DFT-r2SCAN predicts that Ir2MoSi (P4/mmm, tetragonal) has a Fermi-level DOS projected onto Ir 5d orbitals (per eV per Ir atom) of 0.17, a Fermi-level DOS projected onto Mo 4d orbitals (per eV per Mo atom) of 0.45 and a Fermi-level DOS projected onto Si 3p orbitals (per eV per Si atom) of 0.050.

r2SCAN+rVV10 shifted to the HSE06 gap predicts that Ba2HBr2F (P-4m2, tetragonal) has an optical absorption edge at 1 μm⁻¹ (direct transitions only) of 4.97 eV, a calculated E_onset − Eg of 0.10 eV, an optical absorption edge at 10 μm⁻¹ (direct transitions only) of 5.87 eV, an optical absorption coefficient for vertical transitions at a wavelength of 589 nm of 0.00 per μm and an ideal solar cell efficiency for a 0.5 μm thick absorber with direct absorption only of 0.0 %.